Computed values

At the SevenNet-0 (machine-learned potential) level, the IrCo5 (010) surface (Cm) (3.8 Å thick layer) shows a surface energy of 2.62 J m-2.